As2HfZr2 (#127)
functional: r²SCAN
elastic constant C11: 226 GPa
elastic constant C12: 71.6 GPa
elastic constant C13: 111 GPa
elastic constant C33: 195 GPa
elastic constant C44: 83.7 GPa
elastic constant C66: 86.7 GPa

Ga2Ni3Pt (#65)
functional: r²SCAN
elastic constant C11: 266 GPa
elastic constant C12: 164 GPa
elastic constant C13: 172 GPa
elastic constant C22: 264 GPa
elastic constant C23: 160 GPa
elastic constant C33: 252 GPa

γ0-Li2MgO4Si
functional: r²SCAN
elastic constant C11: 130 GPa
elastic constant C12: 57.9 GPa
elastic constant C13: 59.0 GPa
elastic constant C22: 176 GPa
elastic constant C23: 80.1 GPa
elastic constant C33: 145 GPa

GaMgS4Sc (#74)
functional: r²SCAN
elastic constant C44: 48.5 GPa
elastic constant C55: 49.0 GPa
elastic constant C66: 30.9 GPa

C6CoCs2LiN6 (#225)
functional: r²SCAN
elastic constant C11: 51.5 GPa
elastic constant C12: 17.0 GPa
elastic constant C44: 4.9 GPa

Hf2ZrN (Pnna)
functional: r²SCAN
elastic constant C11: 287 GPa
elastic constant C12: 71.9 GPa
elastic constant C13: 84.0 GPa
elastic constant C22: 294 GPa
elastic constant C23: 77.2 GPa
elastic constant C33: 271 GPa

Bi2MgO4 (C2/m)
functional: r²SCAN
elastic constant C44: 35.0 GPa
elastic constant C55: 48.6 GPa
elastic constant C66: 18.0 GPa
elastic constant C15: -3.7 GPa
elastic constant C25: 2.8 GPa
elastic constant C35: -17.6 GPa

Sc6Bi2As (P-62m)
functional: r²SCAN
elastic constant C11: 144 GPa
elastic constant C12: 46.9 GPa
elastic constant C13: 47.5 GPa
elastic constant C33: 126 GPa
elastic constant C44: 55.5 GPa

ScAg8 (I4/mmm)
functional: r²SCAN
elastic constant C11: 143 GPa
elastic constant C12: 61.3 GPa
elastic constant C13: 93.0 GPa
elastic constant C33: 119 GPa
elastic constant C44: 44.0 GPa
elastic constant C66: 14.4 GPa

HfLa2P4Sc (#10)
functional: r²SCAN
elastic constant C46: 22.6 GPa

NaAg2AsS4 (I-42m)
functional: r²SCAN
elastic constant C11: 58.0 GPa
elastic constant C12: 39.3 GPa
elastic constant C13: 39.2 GPa
elastic constant C33: 41.7 GPa
elastic constant C44: 16.3 GPa
elastic constant C66: 11.6 GPa

Co3CrO16P4 (#6)
functional: r2SCAN+U
elastic constant C11: 153 GPa
elastic constant C12: 13.4 GPa
elastic constant C13: 71.3 GPa
elastic constant C22: 137 GPa
elastic constant C23: 7.0 GPa
elastic constant C33: 185 GPa

Pd5Te (#12)
functional: r²SCAN
elastic constant C46: 15.0 GPa

AgSr8Zn2 (#12)
functional: r²SCAN
elastic constant C11: 23.2 GPa
elastic constant C12: 12.1 GPa
elastic constant C13: 13.0 GPa
elastic constant C22: 27.2 GPa
elastic constant C23: 13.1 GPa
elastic constant C33: 28.0 GPa

Ag4Mg2ScY (#166)
functional: r²SCAN
elastic constant C11: 118 GPa
elastic constant C12: 56.4 GPa
elastic constant C13: 55.6 GPa
elastic constant C33: 107 GPa
elastic constant C44: 23.6 GPa
elastic constant C14: -9.3 GPa

Te2Se (P63mc)
functional: r2SCAN+rVV10
elastic constant C11: 67.7 GPa
elastic constant C12: 23.9 GPa
elastic constant C13: 15.4 GPa
elastic constant C33: 30.5 GPa
elastic constant C44: 9.1 GPa

Y7Zn (P4/mmm)
functional: r²SCAN
elastic constant C11: 86.0 GPa
elastic constant C12: 12.8 GPa
elastic constant C13: 31.7 GPa
elastic constant C33: 59.9 GPa
elastic constant C44: 38.8 GPa
elastic constant C66: 19.8 GPa

InNbNiS3 (#63)
functional: r²SCAN
elastic constant C44: 9.0 GPa
elastic constant C55: 42.1 GPa
elastic constant C66: 27.0 GPa

MnN2Sr2 (#12)
functional: r²SCAN
elastic constant C46: -6.3 GPa

Ca2Pd2Sb (#15)
functional: r²SCAN
elastic constant C46: 5.6 GPa

BaO16V8 (#2)
functional: r2SCAN+U
elastic constant C45: 0.1 GPa
elastic constant C46: -1.5 GPa
elastic constant C56: 0.2 GPa

Ba3Cr2O9Ta (#40)
functional: r2SCAN+U
elastic constant C11: 310 GPa
elastic constant C12: 81.1 GPa
elastic constant C13: 82.3 GPa
elastic constant C22: 257 GPa
elastic constant C23: 93.3 GPa
elastic constant C33: 260 GPa

MgCu2Ag (Pmmn)
functional: r²SCAN
elastic constant C11: 187 GPa
elastic constant C12: 60.9 GPa
elastic constant C13: 64.6 GPa
elastic constant C22: 151 GPa
elastic constant C23: 84.3 GPa
elastic constant C33: 153 GPa

Ga4Ge2RuY2 (#139)
functional: r²SCAN
elastic constant C11: 154 GPa
elastic constant C12: 41.2 GPa
elastic constant C13: 63.7 GPa
elastic constant C33: 168 GPa
elastic constant C44: 47.3 GPa
elastic constant C66: 46.9 GPa

orthorhombic LiO5PTi
functional: r²SCAN
elastic constant C11: 155 GPa
elastic constant C12: 66.6 GPa
elastic constant C13: 67.6 GPa
elastic constant C22: 306 GPa
elastic constant C23: 71.9 GPa
elastic constant C33: 168 GPa

PdSn4 (P4/nbm)
functional: r²SCAN
elastic constant C11: 104 GPa
elastic constant C12: 53.2 GPa
elastic constant C13: 41.0 GPa
elastic constant C33: 86.4 GPa
elastic constant C44: 19.7 GPa
elastic constant C66: 14.1 GPa

Co3Ni (#59)
functional: r²SCAN
elastic constant C11: 440 GPa
elastic constant C12: 121 GPa
elastic constant C13: 127 GPa
elastic constant C22: 392 GPa
elastic constant C23: 168 GPa
elastic constant C33: 398 GPa

B2HfV (#38)
functional: r²SCAN
elastic constant C44: 187 GPa
elastic constant C55: 194 GPa
elastic constant C66: 222 GPa

CoCuF7 (#74)
functional: r2SCAN+U
elastic constant C11: 133 GPa
elastic constant C12: 50.8 GPa
elastic constant C13: 17.2 GPa
elastic constant C22: 122 GPa
elastic constant C23: 27.5 GPa
elastic constant C33: 16.2 GPa

AlCa2CuO5 (#46)
functional: r²SCAN
elastic constant C11: 199 GPa
elastic constant C12: 117 GPa
elastic constant C13: 93.4 GPa
elastic constant C22: 246 GPa
elastic constant C23: 90.6 GPa
elastic constant C33: 229 GPa

Cl8H2NaNp (#2)
functional: r2SCAN+rVV10
elastic constant C44: 6.0 GPa
elastic constant C55: 6.7 GPa
elastic constant C66: 2.1 GPa
elastic constant C14: -2.5 GPa
elastic constant C15: 0.2 GPa
elastic constant C16: -1.5 GPa

O8P2TiV (#1)
functional: r2SCAN+U
elastic constant C24: 2.5 GPa
elastic constant C25: -4.2 GPa
elastic constant C26: -10.5 GPa
elastic constant C34: -7.0 GPa
elastic constant C35: -7.5 GPa
elastic constant C36: -6.6 GPa